| formula | space group | case | functional | remark | result |
|---|---|---|---|---|---|
| Ru₂AlSi | P4/mmm, tetragonal | Pt_Ru, 1 in 16 | rMS-RPBEl | doubtful | density of states within about 0.4 eV of the Fermi level 0.289 states/eV per atom |
| La₃Ru | Pnma, orthorhombic | - | r²SCAN+SOC | - | density of states within about 0.4 eV of the Fermi level 1.050 states/eV per atom |
| ScPd5S | P4/mmm | neutral Pd vacancy (11-fold site), 28-atom cell | HSE06 | - | density of states within about 0.4 eV of the Fermi level 0.300 states/eV per atom |
| Sr3Pt7Zn2 | C2/m | - | HSE06 | - | density of states within about 0.4 eV of the Fermi level 0.329 states/eV per atom |
| Ti5VC3N3 | Pm | O substituting for N (next to 5 Ti and 1 V), 1 in 6 | HSE06 | - | density of states within about 0.4 eV of the Fermi level 0.274 states/eV per atom |
| Ti₄N | Pm-3m, cubic | - | r²SCAN+D3(BJ)-ATM | - | density of states within about 0.4 eV of the Fermi level 0.935 states/eV per atom |
| Pd2BiTe3 | P-3m1 | Mo substituting for Bi, 1 in 6 | SOGGA | - | density of states within about 0.4 eV of the Fermi level 0.540 states/eV per atom |
| VMo₄Si₃ | I4/mcm, tetragonal | - | r²SCAN | - | density of states within about 0.4 eV of the Fermi level 0.593 states/eV per atom |
| L10 MnAl | - | Zr_Al, 1 in 16 | r²SCAN+rVV10 | - | density of states within about 0.4 eV of the Fermi level 0.531 states/eV per atom; spin polarisation near the Fermi level -37.04 %; net spin moment of the cell 41.56 μB; largest spin moment on one atom 2.833 μB |
| Ni₂GaGeO₆ | R3, rhombohedral | Al_Ga, 1 in 4 | r²SCAN | - | density of states within about 0.4 eV of the Fermi level 0.215 states/eV per atom; spin polarisation near the Fermi level 99.77 %; net spin moment of the cell 12 μB; largest spin moment on one atom 1.376 μB |
| NiAs-type PtSn | P6₃/mmc, hexagonal | - | AM05 | - | density of states within about 0.4 eV of the Fermi level 0.350 states/eV per atom |
| Y₈GaSe₄S₃ | R-3m, rhombohedral | - | HSE06 | - | density of states within about 0.4 eV of the Fermi level 0.286 states/eV per atom; shear modulus (Hill average) 51.64 GPa; Young's modulus (Hill average) 127.9 GPa; elastic constant C11 147.5 GPa; elastic constant C12 41.29 GPa; elastic constant C13 56.48 GPa |
| Ta₂RhC | R-3m, rhombohedral | neutral V_Ta, 28-atom cell | r²SCAN | - | density of states within about 0.4 eV of the Fermi level 0.529 states/eV per atom |
| CaMg₂Cu₄ | I4/mmm, tetragonal | neutral V_Cu, 28-atom cell | TASK | - | density of states within about 0.4 eV of the Fermi level 0.339 states/eV per atom |
| Ti6CN2O3 | P-1 | neutral Ti vacancy (next to 1 C, 2 N and 3 O), 36-atom cell | r²SCAN+rVV10 | - | density of states within about 0.4 eV of the Fermi level 0.371 states/eV per atom |
| Mn₂PdN | C2/m, monoclinic | O_N, 1 in 8 | r²SCAN | - | density of states within about 0.4 eV of the Fermi level 0.382 states/eV per atom; spin polarisation near the Fermi level -1.61 %; net spin moment of the cell 0.549 μB; largest spin moment on one atom 3.819 μB |
| Mn₂Co₃Ge | P-3m1, trigonal | - | GAM | - | density of states within about 0.4 eV of the Fermi level 0.747 states/eV per atom; spin polarisation near the Fermi level 10.90 %; largest spin moment on one atom 3.215 μB |
| Pt₂Sn₃ | P6₃/mmc, hexagonal | Ni_Sn (10-fold site), 5.56% Ni | GGA-PBEsol | - | density of states within about 0.4 eV of the Fermi level 0.396 states/eV per atom |
| SrAu4Zn6 | P-6m2 | neutral Zn-on-Au antisite (8-fold site), 33-atom cell | GGA-PBEsol | - | density of states within about 0.4 eV of the Fermi level 0.367 states/eV per atom |
| TaZrS₄ | P2/m, monoclinic | - | LDA | - | density of states within about 0.4 eV of the Fermi level 0.392 states/eV per atom |
| MoSi3C4 | P1 | - | HSE06 | - | density of states within about 0.4 eV of the Fermi level 0.162 states/eV per atom |
| Y₂AuZn₃Ga₄ | C222, orthorhombic | - | HISS | - | density of states within about 0.4 eV of the Fermi level 0.266 states/eV per atom |
| orthorhombic Co₂Si | - | Ru_Co (site 2 of 2), 1 in 16 | rev-vdW-DF2 | - | density of states within about 0.4 eV of the Fermi level 0.985 states/eV per atom; spin polarisation near the Fermi level -2.53 %; net spin moment of the cell 2.185 μB; largest spin moment on one atom 0.240 μB |
| SrMg₃Ag₂ | P6/mmm, hexagonal | - | HISS | - | density of states within about 0.4 eV of the Fermi level 0.430 states/eV per atom |